Li2Na2SeTe [P4mm] was studied in PBEsol, where its CBM effective mass equals 0.22 m_0.
Be2Mg2Se3S [Cm] was studied in HSE06, where its CBM effective mass equals 0.49 m_0.
Within HSE06, Be2HgZn3O6 [P3m1] is found to have a CBM effective mass of 0.41 m_0.
Al7PAs6 [R3m] was studied in PBEsol, where its CBM effective mass equals 0.32 m_0.
CsLiCdSe2 [I-4m2] was studied in LAK, where its CBM effective mass equals 0.24 m_0.
K2NaP [F-43m] was studied in r2SCAN, where its CBM effective mass equals 0.19 m_0.
Within r2SCAN, K3Na3O2S [Cm] is found to have a CBM effective mass of 0.37 m_0.
Within r²SCAN+D3(BJ)-ATM, Rb2LaYTe4 [P2/m] (remark: doubtful) is found to have a CBM effective mass of 0.53 m_0.
GaTaO4 [I41md] was studied in HLE17, where its CBM effective mass equals 1.11 m_0.
Within LDA, Cd3Zn4Se7 [R3m] is found to have a CBM effective mass of 0.06 m_0.
Within HISS, Mg4MnSe2Te3 [Imm2] (remark: not the ground state) is found to have a CBM effective mass of 0.20 m_0.
Within r2SCAN, CsRbThSnS4 [P2/m] is found to have a CBM effective mass of 0.74 m_0.
SnCdHgZnS4 [Pm] was studied in PBEsol (remark: doubtful), where its CBM effective mass equals 0.41 m_0.
SrAg2Se2 [P-3m1] was studied in HSE06, where its CBM effective mass equals 0.15 m_0.
Ba3SrCa4Sn4 [Pm] was studied in GLLB-SC, where its CBM effective mass equals 0.27 m_0.
Within PBEsol, Pb4SSe2Te [R3m] (remark: doubtful: the gap is so narrow that the bands may be inverted) is found to have a CBM effective mass of 0.11 m_0.
Within LDA, lithium gallium sulfide (LiGaS2) [I-42d] is found to have a CBM effective mass of 0.33 m_0.
Within BLYP+U, CoIr3Sb4S4 [R3] is found to have a CBM effective mass of 0.54 m_0.
Within r2SCAN, Rb5KSOTe [P4mm] is found to have a CBM effective mass of 0.50 m_0.
Within r2SCAN, CsLi2As [R-3m] is found to have a CBM effective mass of 0.26 m_0.
SrZnWO5 [C2/c] was studied in r²SCAN+D3(BJ)-ATM (remark: doubtful), where its CBM effective mass equals 1.21 m_0.
MgInAlTe4 [I-4] was studied in r2SCAN, where its CBM effective mass equals 0.38 m_0.
Cs3KH3Br [Pmmm] was studied in PBEsol, where its CBM effective mass equals 0.63 m_0.
CaPbCdO2Cl2 [Cm] was studied in r2SCAN (remark: doubtful), where its CBM effective mass equals 0.91 m_0.
Rb2HgTe [Fm-3m] was studied in PBEsol (remark: doubtful), where its CBM effective mass equals 0.37 m_0.
Within HSE06+D3(BJ), Te4Sb3AsI4 [Cm] is found to have a CBM effective mass of 0.25 m_0.
Cu2SiS3 [Imm2] was studied in HSE06, where its CBM effective mass equals 0.41 m_0.
BaSrW2O8 [I-4] was studied in LDA, where its CBM effective mass equals 1.88 m_0.
Y2VAsO8 [I-4m2] was studied in r2SCAN, where its CBM effective mass equals 2.19 m_0.
Within AM05, SrHfF6 [Fm-3m] is found to have a CBM effective mass of 0.65 m_0.
Within r2SCAN, Li2LaScTe4 [P2/m] (remark: doubtful) is found to have a CBM effective mass of 0.52 m_0.
Within r2SCAN, Li2GeSe2Te [Imm2] is found to have a CBM effective mass of 0.32 m_0.